Simulation summary

transition-state theory on RPBE with PBEsol's prefactor gives a single Mo adatom on one layer of pseudomorphic Co on Cu(100) (remark: not checked against measurements; the adatom is metastable, as it's lower once it enters or rearranges the surface; the added element's arrangement is assumed; the prefactor is assumed, and may be tenfold off) a k$_{ex}$ per path, adatom ↔ surface atom (T = 25 °C) of 500000 s⁻¹, a k$_{ex}$ per path, adatom ↔ surface atom (T = 100 °C) of 1.1e+07 s⁻¹, a k$_{ex}$ per path, adatom ↔ surface atom (T = 250 °C) of 3.4e+08 s⁻¹ and a k$_{ex}$ per path, adatom ↔ surface atom (T = 400 °C) of 2.4e+09 s⁻¹.